DFT results

CoO₂ (cobalt dioxide), ultrathin sheet, two layers, turned 180°, O over O by LDA+U => calculated band gap 0.84 eV
Mo1 Ta2 in Fmmm by PBE => density of states within about 0.4 eV of the Fermi energy 0.907 states/eV per atom
Cd2 S1 Se1 in C2/m by PET-OMat-S (machine-learned potential) => formation energy -0.49 eV/atom
Au3 Ir4 Pd3 in Pmmm, 1 + 1 superlattice by PBEsol => formation energy 0.29 eV/atom